First-principles data

Task: estimate the DFT-PBEsol result for Mg on Ga's site in α-Ga2O3 (space group R-3c) (charge +1).
Answer: on-site force constant of Mg along the softest direction 9.4 eV/Å², on-site force constant of Mg along the intermediate principal axis 12.1 eV/Å² and largest eigenvalue of the on-site force-constant matrix of Mg 21.9 eV/Å²

Q: What does DFT-PBEsol give for Mg on Hf's site in monoclinic HfO2 (space group P21/c) (charge +1, 1 unpaired electron) (remark: rough, as a distortion around the defect is nearly unstable)?
A: The on-site force constant of Mg along the softest direction is 7.4 eV/Å², the on-site force constant of Mg along the intermediate principal axis is 10.4 eV/Å² and the largest eigenvalue of the on-site force-constant matrix of Mg is 14.1 eV/Å².